## N/H anion-site codoped P21/c monoclinic HfO₂ at 1.56% and 1.56% of anion sites respectively, relaxed lattice, Hf₃₂O₆₂NH simulation cell
r²SCAN results
remark: not checked against measurements
min(apc, bpc, cpc): 5.118 Å
intermediate pseudocubic lattice parameter: 5.176 Å
maximum pseudocubic lattice parameter: 5.297 Å

## θ-alumina (space group C2/m, #12), N-for-O substitution paired with a missing Al atom (N(O)–v(Al)), charge +4, at a 3-fold site of O, Cs symmetry, local vibrational mode: the highest of 3
r²SCAN results
remark: its lab check passed, but had no case like this; the structure may be metastable in r2SCAN
harmonic vibrational frequency: 1430 cm-1
harmonic frequency calculated in the 100-atom host supercell with one k-point: 1431 cm-1
ν̃_harm (¹⁴N → ¹⁵N at the defect's N): 1396 cm-1
ω_harm (¹⁶O→¹⁸O, one O at 1.25 Å from defect N): 1417 cm-1

## bilayer of H-MoSeTe (Se-Mo-Te from the bottom) in AbA CbC stacking, sites labeled bottom to top, uppercase for anions and lowercase for cations
r²SCAN+rVV10 results
remark: not checked against measurements
K-point valence band edge referenced to the upper vacuum level: -4.354 eV
share of the VBM partial charge density in layer 1 from the bottom: 99 %
share of the VBM partial charge density in layer 2 from the bottom: 1 %
E_CBM at K w.r.t. the vacuum above the top surface: -3.578 eV
share of the CBM partial charge density in layer 1 from the bottom: 0.00 %
share of the CBM partial charge density in layer 2 from the bottom: 100 %

## oxygen vacancy in 3:1:1 amorphous In-Ga-Zn oxide (In:Ga:Zn cation ratio)
HSE06 (relaxed in HSE06) + transition-state theory with r²SCAN prefactors results
remark: a learned potential made the glass; not checked against measurements
SD over samples of the activation energy for defect diffusion (charge +2, 100–400 °C): 0.28 eV

## slab of Ge(111) whose top-layer atoms are each capped with one H, etch step (*Ge)SiI3 + HCl(g) → *GeH + SiI3Cl(g) (HCl breaking the last Si-Ge back bond), supercell cross-section 1.25 nm²
transition-state theory on rev-vdW-DF2//r²SCAN+rVV10 results
remark: r2SCAN+rVV10 missed its lab check on barriers
common logarithm of the rate in s⁻¹ per empty site for crossing the barrier from the gas at 1 Torr and 25 °C: -23.3
common logarithm of the rate in s⁻¹ per empty site for crossing the barrier from the gas at 1 Torr and 250 °C: -12.0
common logarithm of the rate in s⁻¹ per empty site for crossing the barrier from the gas at 1 Torr and 600 °C: -5.8
base-10 logarithm of the first-order rate constant in s⁻¹ for reaction of the adsorbed reactant at 25 °C: -17.9
base-10 logarithm of the first-order rate constant in s⁻¹ for reaction of the adsorbed reactant at 250 °C: -5.2

## Cl-precovered Mo(321) (7.2 Cl per nm²) with adsorbed MoO₂Cl₂, cell cross-section 1.11 nm^2
RPBE//rev-vdW-DF2 results
remark: the same calculation in rev-vdW-DF2 missed its lab check on clean surfaces; the layer rearranges into a higher form than its reference, and a lower one may exist; an adsorbed state may be short-lived; it may split as it lands
adsorption energy penalty vs. the clean surface (positive = weaker binding): 3.74 eV

## tetragonal rutile tin dioxide, Zn-for-Sn substitution (Zn(Sn)), total magnetic moment 3 μB for q = +1 and 2 μB for q = 0
DD-r²SCAN results
remark: the same atoms are lower as another defect; the carrier changes its orbital on the way; from an extrapolated curve; such barriers missed their lab check, and real ones can be far lower
height of the crossing point above the initial-state minimum in the configuration coordinate diagram, electron capture at q = +1: 0.51 eV
height of the crossing point above the initial-state minimum in the configuration coordinate diagram, hole capture at q = 0: 0.00 eV

## α-cristobalite SiO2(101) with 4.9 single silanols per nm², reaction O-W(NtBu)2(NMe2)* + H → O-W(NtBu)2* + HNMe2 (ligand's removal by a hydrogen atom; following O-H* + W(NtBu)2(NMe2)2 → O-W(NtBu)2(NMe2)* + HNMe2; the grafted W is bonded to one O of the surface), 1.63 nm² cell
rev-vdW-DF2//r²SCAN+rVV10 results
remark: not checked against measurements; the surface has already gained unpaired spins
transition-state energy above the adsorbed reactants: 0.44 eV

## heavily cadmium-doped germanium (Fd-3m, 3.12% of sites substituted, 1.4×10²¹ cm⁻³), neutral dopants in a periodic supercell, undoped r2SCAN lattice parameters, without SOC, CBM taken at L
LAK on r²SCAN geometries results
remark: not checked against measurements
number of valence-band holes per acceptor: 2

## ordered Ga₀.₈₇₅Al₀.₁₂₅As (space group F-43m, #216), Pd-for-Al substitution (Pd(Al)), chemically ordered alloy
r²SCAN results
remark: this charge state isn't settled
dNN(Pd–As) at q = +1: 2.42 Å
magnitude of the Pd displacement from its lattice site for defect charge +1: 0.03 Å

## zircon-type ZrSiO₄, F-for-O substitution paired with the H interstitial (F(O)–Hᵢ), charge +1, spin 1/2, about C1 symmetry, nucleus: F with 1 Si at 1.66 Å and 2 Zr at 2.35 to 2.54 Å, part of the defect, 2.35 Å from the atom with the most spin
HSE06 results
remark: this charge is never the stable one; in a test radical the isotropic part was over 25% off the all-electron value
isotropic part of the fluorine-19 hyperfine coupling: -4.26 MHz
¹⁹F dipolar hyperfine coupling T (A∥ = A_iso + 2T): 12.3 MHz

## bare WC(0001), ending in W, ordered monolayer of the thiol C12H26S (R-SH → RS* + ½ H2, R = dodecyl), areal density 3.9 nm⁻², 2-molecule supercell
BEEF-vdW on rev-vdW-DF2 geometries results
remark: not checked against measurements
energy change per molecule on reaction of the gas with the uncoated surface (negative if energy is released): -2.89 eV
work function of the unfunctionalized surface: 5.11 eV

## fourth transition state in the aqueous cleavage of the Si-N bond of Si(NH2)F2-N(SiH3)2 (a cluster model of silicon nitride) by two HF, 3 further explicit waters, etchant at 1 mol/L, its parts already together, associative path; at this point: Si-N breaks
ωB97M-V/SMD//B3LYP-D4 results
Si–N(leaving group) Wiberg bond index: 0.04
IAO net charge q(Si) of the central atom: 2.05 e
IAO partial charge of the leaving nitrogen atom: -1.19 e

## dinickel silicide (Ni₂Si) (space group Pnma, #62), W-for-Ni substitution (W(Ni)), most favorable crystallographically distinct site
r²SCAN results
Bader charge on W: 0.45 e
magnetic moment on the W atom: 0 Bohr magnetons
relaxation volume: 8.0 Å³
nearest W–Si separation: 2.45 Å
nearest W–Ni separation: 2.62 Å

## MoOBr* scission to MoBr* + O* on Si-terminated Mo₃Si (110) precovered by 8.9 O nm⁻², cell cross-section 1.35 nm^2
optB88-vdW//rev-vdW-DF2 results
remark: the same calculation in rev-vdW-DF2 missed its lab check on clean surfaces' barriers; the surface itself rearranges; the layer has a lower arrangement that the search missed; the layer rearranges into a higher form than its reference, and a lower one may exist
activation barrier relative to the adsorbed reactant: 0.78 eV

## aqueous complexation reaction [Ce(H₂O)₈]³⁺ + C₃H₅O₃⁻ = [Ce(C₃H₅O₃)(H₂O)₇]²⁺ + H₂O, ligand, in any protonation state: L-lactate
ωB97M-V/SMD//B3LYP-D4 with 12 explicit outer waters results
remark: this method missed its lab check; the method's mean absolute error on like measurements is 2.5 log units
log10 of the association constant at 25 °C: 3.7
standard Gibbs free energy of reaction at 25 °C: -21.1 kJ mol⁻¹

## reaction Ru(C6H6)(chd)* → Ru(C6H6)* + chd* on Al-terminated RuAl(100) precovered with 14.9 Al per nm², 1.61 nm² cell, chd: 1,3-cyclohexadiene
r²SCAN+rVV10//rev-vdW-DF2 results
remark: the same calculation in rev-vdW-DF2 missed its lab check on clean surfaces' barriers; the barrier may be too high, as the path starts above the reactants' lowest state; the layer is metastable; no saddle, and the path may rise further
barrier along the proposed path, relative to the adsorbed reactant: 3.21 eV
maximum energy along the proposed reaction path, relative to the gas-phase reactant: 2.40 eV

## ordered Hf₀.₅Zr₀.₅O₂ (space group Pc, #7), Mg-for-Hf substitution paired with a missing O atom (Mg(Hf)–v(O)), ordered phase of the alloy, minimum-energy defect configuration at each q
DD-r²SCAN results
remark: a doubtful electronic state; its two charges lie on unlike sites or axes; not checked against measurements
(-/2-) level relative to the valence band maximum: 4.95 eV
linear pressure coefficient of ε(-1/-2) − E_VBM: -9 meV/GPa
d(EC − ET)/dp, -1/-2 level: 22 meV/GPa

## amorphous In-Ga oxide (In:Ga = 2:1), O atom (bonded to 3 In and 1 Ga; 3.58 Å from the defect) at an O vacancy (charge +2; the missing O was bonded to 3 In and 1 Ga; nearest metals In at 2.3 Å, Ga at 2.4 Å, In at 2.5 Å, In at 3.2 Å and Ga at 3.5 Å)
HSE06 on r²SCAN geometries results
remark: such values missed their lab check; a learned potential made the glass
¹⁷O QCC (C_Q): 2.79 MHz

## Mo(CO)₆* dissociating to Mo(CO)₅* + CO* on Mo/Si-terminated tetragonal MoSi₂ (110)
harmonic transition-state theory on optB88-vdW//rev-vdW-DF2 results
remark: the same calculation in rev-vdW-DF2 missed its lab check on barriers; a pose with a barely broken bond is lower; DFT didn't follow the whole path; the saddle is mainly another motion than the bond's breaking
log10 of the site-normalized backward rate constant in s⁻¹ at unit coverages, 300 °C: -10.4

## substitutional N on an O site near the amorphous Al₂O₃/amorphous In₃GaZn₂O₈ interface, 3-coordinated site (all Al) in amorphous Al₂O₃, 0.2 Å away from interface 1
HISS results
remark: one site in one model; the same calculation in HSE06 missed its lab check
Et − Ev (+1/-1), a-In₃GaZn₂O₈: 2.01 eV

## alpha-gallium nitride, As-for-N substitution paired with a N self-interstitial (As(N)–Nᵢ), total magnetic moment 0 μB for q = +3 and 1 μB for q = +2
DD-r²SCAN results
remark: it has rearranged away from the named sites; one charge is never the lowest (negative U); from an extrapolated curve; such values missed their lab check
relaxation energy in charge state +2, from the equilibrium geometry of charge state +3: 1.96 eV

## c-boron arsenide, Sr-for-B substitution (Sr(B))
HSE06 results
remark: not checked against measurements
highest stable defect charge state: 1 e
lowest stable net charge: -1 e

## O vacancy close to the SiO₂/Al₀.₂₅Ga₀.₇₅N interface for the two polar orientations of Al₀.₂₅Ga₀.₇₅N, 3.0 Å into the amorphous SiO2 from interface 1, the metal face, (0001), of Al0.25Ga0.75N against SiO2, total charge 0, reaction: Si-Si + H2 → Si-H + H-Si
r²SCAN+rVV10 results
remark: one path at one site in one model; not checked against measurements
forward energy barrier: 0.56 eV
back-reaction barrier, Eb,rev: 1.84 eV
EFS − EIS: -1.28 eV